At the ωB97X-D3(BJ) level, gaseous Ga(NEt2)2 (name: bis(diethylamido)gallium) shows a Ga–N distance (center to ligand) of 1.868 Å and a nitrogen–gallium–nitrogen angle of 112 °. At the rev-vdW-DF2 on r2SCAN+rVV10 geometries level, W adatom on freestanding 1H-MoS2 (monolayer, ε = 2% biaxial tension) with one S vacancy on each side, nearest to each other (remark: not checked against measurements) shows an out-of-plane migration barrier through the layer from the landing site of 2.09 eV. According to HSE06 on r2SCAN geometries, an O atom (bonded to 4 In; 3.83 Å from the defect) at an O vacancy (charge 0; the missing O was bonded to 3 In and 1 Zn; nearest metals Zn at 1.9 Å, In at 2.1 Å, In at 2.2 Å, In at 2.7 Å and Zn at 3.3 Å) in a-In-Zn-O (cation ratio In:Zn = 1:1) (remark: such values missed their lab check; a learned potential made the glass; the structure isn't a minimum in HSE06; it may ionize in a larger cell) has a C_Q (e²qQ/h) of ¹⁷O of -2.02 MHz. According to RPBE, the asymmetric 52.2° grain boundary (3 -4 0)/(2 -11 10) (Σ75) in bcc Nb (remark: not checked against measurements; may depend on the cell's size) has a GB energy of 0.98 J/m^2. At the scalar-relativistic r2SCAN level, a single gas-phase pair of neutral Ne and Cs atoms (lowest electronic state found, positive when Cs carries the partial positive charge) shows a dipole moment with the atoms 2 Å apart of -0.33 D, a dipole moment with the atoms 2.2 Å apart of -0.63 D, a dipole moment with the atoms 2.4 Å apart of -0.85 D, a dipole moment with the atoms 2.6 Å apart of -0.99 D, a dipole moment with the atoms 2.8 Å apart of -1.06 D and a dipole moment with the atoms 3 Å apart of -1.05 D. According to transition-state theory on rev-vdW-DF2//r2SCAN+rVV10, the reaction AlMe3 → C3H8Al* + H* (by C-H scission; AlMe3 = trimethylaluminium) at a full inhibitor layer of aniline (bound by aniline → C6H6N* + ½ H2; 1.9 per nm²) on bare Ru(0001) (1.57 nm² cell, gas at 10 Pa) (remark: not checked against measurements; an unconfirmed saddle; other bonds change too; with estimated vibrations) has a kB T² d ln k/dT for the reaction from the adsorbed state at 250 °C of 0.34 eV, a log10 of the forward rate constant from the adsorbed state (s⁻¹) at 250 °C of 9.8, a log10 of the rate constant of the reverse reaction in s⁻¹ at 250 °C of 6.7 and a lg of the reactive collision probability at the surface at 250 °C of 0.0. At the PBE0-D3(BJ)/SMD//B3LYP-D4 level, the aqueous cleavage of the In-N bond of [In(OH)3-NH2]⁻ (a cluster model of InN in an alkali) by HF2⁻ (3 further explicit waters, etchant at 1 mol/L, a path on which the metal first binds the new group) (remark: this method missed its lab check; continuum solvation is poor at so high a charge; includes the metal's uptake of water; the metal may hold too few waters) shows a free energy of the pre-reaction complex with respect to the isolated reactants at 25 °C of -40.9 kJ mol⁻¹, a relative Gibbs energy of TS1 (In-F formation, 25 °C, separated reactants taken as zero) of -29.8 kJ mol⁻¹, a ΔG for forming the first intermediate, with the bond unbroken and a new non-water ligand on the metal, from the separate reactants at 25 °C of -58.0 kJ mol⁻¹, a Gibbs energy of the In–F bond-forming transition state (TS2) at 25 °C measured from the reactants at infinite separation of -44.7 kJ mol⁻¹, a G(INT2) − G(separated reactants) at 25 °C (bond intact, new non-aqua ligand on the metal) of -58.0 kJ mol⁻¹ and a ΔG‡ for In-N bond cleavage via TS3 measured from the separated reactants at 25 °C of -29.5 kJ mol⁻¹. At the rev-vdW-DF2 level, BF2 adsorbed on Mo(321) shows a minimum bond length from adsorbed-species boron to surface molybdenum of 2.28 Å, a minimum bond length from adsorbed-species fluorine to surface molybdenum of 2.48 Å and a longest F–B bond in the adsorbed species of 1.42 Å. According to transition-state theory on ωB97M-V//r2SCAN+rVV10 with a CCSD(T) cluster correction, the reaction O-GaMe2* + NH3 → O-GaMe(NH2)* + CH4 (co-reactant's ligand exchange; following O-H* + GaMe3 → O-GaMe2* + CH4; the grafted Ga is bonded to one O and one OH of the surface) on hydroxylated α-cristobalite SiO2(101) with 4.9 single silanols per nm² (surface cell area 1.63 nm²) (remark: r2SCAN+rVV10 missed its lab check on barriers) has a base-10 logarithm of the per-site rate (s⁻¹, per free site) of barrier crossing from the gas at 1 Torr and 300 °C of -2.9, a base-10 logarithm of the per-site rate (s⁻¹, per free site) of barrier crossing from the gas at 1 Torr and 400 °C of -2.2, a log10(k/s⁻¹) from the adsorbed state at 100 °C of -7.9, a log10(k/s⁻¹) from the adsorbed state at 200 °C of -3.9, a log10(k/s⁻¹) from the adsorbed state at 300 °C of -1.2 and a log10(k/s⁻¹) from the adsorbed state at 400 °C of 0.6. At the B3LYP-D4/C-PCM level, the first intermediate in the aqueous cleavage of the Si-Si bond of Si(SiH3)2(OH)-SiH3 (a cluster model of silicon) by F⁻ (2 further explicit waters, etchant at 1 mol/L, associative path; at this point: adduct) shows a Si–Si(leaving group) distance of 2.343 Å, an interatomic distance between Si and F in the new bond of 2.086 Å and a bond angle between the newly attached and departing groups of 81 °. At the binary-encounter-Bethe (BEB) theory on Hartree-Fock orbitals with an ωB97M-V threshold level, gaseous BFI (name: fluoroiodoboron) (remark: not checked against measurements) shows a k_ion (Maxwellian electrons, kBT = 2 eV) of 3.7e-16 m³/s, a k_ion (Maxwellian electrons, kBT = 3 eV) of 2.5e-15 m³/s, a k_ion (Maxwellian electrons, kBT = 5 eV) of 1.4e-14 m³/s and a k_ion (Maxwellian electrons, kBT = 10 eV) of 6.3e-14 m³/s. At the ωB97M-V/SMD//B3LYP-D4 level, the hydrolysis of the Si-H bond of Si(GeH3)2(SiH3)-H (SiGe cluster model) in water (extra explicit H2O: 3, medium: pure water, mechanism: associative) (remark: this method missed its lab check; the change with temperature is unreliable) shows a Gibbs energy of activation at 80 °C taken as the largest increase from the reactants or any preceding minimum of 151.5 kJ mol⁻¹, a log10 of the pseudo-first-order Eyring rate constant per bond in s⁻¹ at 80 °C in pure water of -9.5, a Gibbs energy of activation at 160 °C taken as the largest increase from the reactants or any preceding minimum of 165.4 kJ mol⁻¹ and a log10 of the pseudo-first-order Eyring rate constant per bond in s⁻¹ at 160 °C in pure water of -7.0. According to r2SCAN+rVV10, the reaction O-H* + (O)2Sn(NMe2)2* → (O)3Sn(NMe2)* + HNMe2 (later ligand exchange; following O-H* + Sn(NMe2)4 → O-Sn(NMe2)3* + HNMe2 and then O-H* + O-Sn(NMe2)3* → (O)2Sn(NMe2)2* + HNMe2; the grafted Sn is bonded to two O of the surface) on hydroxylated rutile-SnO2(110) carrying 4.7 terminal OH nm⁻² and 4.7 bridging OH nm⁻² (surface cell area 1.29 nm²) (remark: this method missed its lab check on barriers; no saddle was found; sensitive to the slab's thickness; the proton has already passed before the step; the starting fragment isn't quite the equation's) has a forward activation energy of 1.99 eV. According to ωB97M-V//ωB97X-D3(BJ), the gas-phase dissociation InMe(OtBu)⁻ → In(OtBu) + CH3⁻ (remark: not checked against measurements) has a reaction energy for dissociation at 0 K of 2.40 eV. At the r²SCAN level, Ga2O3 (gallium(III) oxide) [C2/m, monoclinic] (β-Ga₂O₃-type cell with a longest and b shortest, β = 104°, strain applied only perpendicular to the (100) planes, transverse dimensions held constant) shows a dilatation at 1.2% applied strain in tension of 1.2 %, a dilatation at 3% applied strain in tension of 3.0 %, a dilatation at 6% applied strain in tension of 6.0 % and a dilatation at 7.5% applied strain in tension of 7.5 %. At the r2SCAN-D4//ωB97X-D3(BJ) level, the gas-phase dissociative ionization e⁻ + Si(tBu)F3 → SiF3 + tBu⁺ + 2 e⁻ (remark: not checked against measurements) shows a thermochemical onset at 0 K of 10.31 eV. At the rev-vdW-DF2 level, the reaction Ir(hfac)(CO)2* → Ir(hfac)(CO)* + CO* on Ir(211) (hfac: hexafluoroacetylacetonate) shows an Ir-C bond length in the transition state (breaking bond) of 2.30 Å, a transition-state imaginary-mode wavenumber with immobile slab atoms, sign dropped of 178 cm⁻¹, a transition-state net Bader charge of the adsorbate of -0.90 e and a zero-point energy contribution to the forward activation barrier of -0.02 eV. At the LAK on r2SCAN geometries level, an H atom (neighbours Ga at 1.57 Å (which has 3 O); nearest O at 2.71 and 2.86 Å) at an O vacancy holding one H (charge +1; as H on metal; the missing O was bonded to 2 In and 1 Ga; nearest metals Ga at 1.8 Å, In at 2.6 Å, In at 2.6 Å, Ga at 2.9 Å and In at 3.6 Å) in amorphous In-Ga oxide (In:Ga = 3:1) (remark: such values missed their lab check, which had only other elements; a learned potential made the glass) shows a C_Q(²H) of 0.075 MHz and a quadrupolar asymmetry parameter ηQ of 0.14. According to ωB97M-V/C-PCM//B3LYP-D4, the aqueous cleavage of the B-N bond of B(OH)2-NHB(NH2)2 (a cluster model of boron nitride) by acid hydrolysis with H3O⁺ (3 additional explicit water molecules, 1 M etchant, associative mechanism) (remark: this method missed its lab check) has a Gibbs energy of activation at 25 °C taken as the largest increase from the reactants or any preceding minimum of 41.9 kJ mol⁻¹ and a log10 k (Eyring, per bond, k in s⁻¹, 25 °C, 1 M etchant) of 5.5. According to r2SCAN+rVV10, a freestanding Hf0.5Zr0.5O2 membrane with (111) faces and 2 cation layers, derived from the polar oIII polymorph (Pca2_1) (polar axis: c, ordering: alternate Hf and Zr planes, cell area: 45 Å², adsorbed per face: 4 H2O/cell, positive-to-negative face transfer: 1 H⁺/cell) (remark: not checked against measurements) has an effective coordination number in cation layer 1, counted from the positively polarized surface of 6.8 and an effective coordination number in cation layer 2, counted from the positively polarized surface of 6.6. At the rev-vdW-DF2 level, substitutional Be on the B site (Be_B) in freestanding monolayer h-BN (remark: depends on the cell's size; not checked against measurements) shows a formation energy when neutral (from hcp Be and α-B) of 3.23 eV. According to optB86b-vdW, a 4-layer WS2 slab with the stacking sequence AbA BcB CbC AcA (stacking order: bottom → top, anions: uppercase) (remark: not checked against measurements) has an in-plane lattice constant held at the single-layer value of 3.168 Å, a binding energy per pair of adjacent layers of 25.16 meV/Å^2, a ΔV (top vacuum − bottom vacuum) of 0.0 mV and an out-of-plane polarization P_2D (positive upward) of 0.000 pC/m. According to r²SCAN, a Ga atom (bonded to 4 O; 3.26 Å from the defect) at interstitial H (charge -1; as a hydroxyl; nearest metals Ga at 2.4 Å, Ga at 2.5 Å, Ga at 2.9 Å, In at 3.1 Å and Ga at 3.3 Å) in amorphous In-Ga-Zn oxide (In:Ga:Zn = 1:4:1) (remark: not checked against measurements; a learned potential made the glass; metals trap two of the electrons, and in HSE06 such forms are almost never as stable as charge +1; without the cell's charged background, about 0.2 eV higher per unit of positive charge; with the core hole its sign may differ) has a Ga 1s binding energy shift in the initial-state approximation, relative to the Ga mean in the pristine film of 0.16 eV and an initial-state Ga 1s core-level binding energy shift relative to the same atom in the defect-free structure of -0.02 eV. According to detailed balance with unit sticking on optB88-vdW//rev-vdW-DF2, Al(N(CH3)2)(C2H5)2* on Al/Sc-terminated Al3Sc(111) (remark: the same calculation in rev-vdW-DF2 missed its lab check on binding energies) has a common logarithm of the desorption rate coefficient k_des in s⁻¹ at 200 °C of -0.4, a common logarithm of the desorption rate coefficient k_des in s⁻¹ at 300 °C of 3.1 and a common logarithm of the desorption rate coefficient k_des in s⁻¹ at 400 °C of 5.5. According to PBEsol on HSE06 geometries, the model's 7 O atoms bonded to one Hf and one Si in the amorphous HfO2 in a stack of HfO2 film on the Si(001) substrate (remark: atoms' shifts narrowly missed their lab check; one small model of the interface) has a mean initial-state O 1s binding energy shift relative to the average in the amorphous HfO2 interior of -0.13 eV, a minimum initial-state O 1s core-level shift relative to the mean line inside the amorphous HfO2 of -0.21 eV and a highest initial-state O 1s binding energy shift with respect to the average inside the a-HfO2 of -0.05 eV. According to HSE06-D3(BJ)//r2SCAN+rVV10, the reaction Hf(NMe3)2* + 4 Cl* → Hf vacancy + HfCl4(NMe3)2(g) at a top Hf atom (originally bonded to 4 O and 3 Cl) on chlorinated (-111)-oriented slab of monoclinic HfO2 with 9.2 × 10¹⁴ chlorine atoms per cm² (surface unit cell of 1.31 nm²) (remark: not checked against measurements; a state may be metastable; includes the strain of a crowded layer; may include a rearrangement of the surface) has an E_des of the etch product of 1.88 eV. According to HSE06-D3(BJ)//r2SCAN+rVV10, HfCl4 adsorbed on a full inhibitor layer of acetylacetone (enol) (bound by Hacac + OH* → C5H7O2* + H2O; 2.0 per nm²) on amorphous TiO2 with 4.1×10¹⁴ OH/cm² (1.46 nm² surface unit cell) (remark: not checked against measurements; one patch of a glass that a learned potential made) has an adsorption energy for molecular (undissociated) adsorption, negative if favorable of -2.18 eV. At the ωB97M-V/C-PCM//B3LYP-D4 level, H2O + SiH2(GeH3)2 → SiH(OH)(GeH3)2 + H2 (in water) (1 molar in pure water, molecules treated as undissociated, explicit solvent omitted) (remark: checked against only a few measurements) shows a free energy of reaction ΔGr (T = 25 °C) of -51.6 kJ mol⁻¹. According to r2SCAN with half a core hole, a hydroxyl's O at interstitial H (charge +1) in amorphous-phase InGaZnO4 (remark: such values missed their lab check; a learned potential made the glass; some sites aren't minima in HSE06; some sites include a lasting rearrangement of the glass) has an O K-edge XAS centroid shift std. dev. (1σ, 61 sites) of 0.21 eV, an O K-edge XAS center-of-mass shift vs. the same atom with no defect (avg. of the 4 sites with 1 O–Ga and 1 O–Zn bonds) of 1.23 eV, an O K-edge XAS center-of-mass shift vs. the same atom with no defect (avg. of the 7 sites with 1 O–Ga and 2 O–Zn bonds) of 1.26 eV, an O K-edge XAS center-of-mass shift vs. the same atom with no defect (avg. of the 6 sites with 2 O–In and 1 O–Ga bonds) of 1.37 eV, an O K-edge XAS center-of-mass shift vs. the same atom with no defect (avg. of the 4 sites with 2 O–In and 1 O–Zn bonds) of 1.36 eV and a shift of the centroid of the O K-edge absorption (relative to the same atom without the defect, mean over the 3 sites where it's bonded to 3 In) of 1.41 eV. At the a collision-limit estimate on ωB97M-V//PBE0-D3(BJ) level, the gas-phase reaction LaCp2(vinyl) → LaCp2 + vinyl (remark: not checked against measurements) shows an upper bound on log10(k∞/s⁻¹) at 200 °C of -19.3, an upper bound on log10(k∞/s⁻¹) at 300 °C of -12.7 and an upper bound on log10(k∞/s⁻¹) at 400 °C of -8.1. According to RPBE, Σ3 [1-10]((110)/(114)) asymmetric tilt GB of fcc Cu (remark: not checked against measurements) has a work of separation of 2.30 J/m^2. According to r²SCAN, N on O's site in amorphous In-Ga-Zn oxide (In:Ga:Zn = 2:1:3) (mean over sites) (remark: a learned potential made the glass; not checked against measurements, and a related check on crystals missed; the RPA puts such levels lower in energy) has a (+1/-1) defect level below the bottom of the conduction band of 0.42 eV.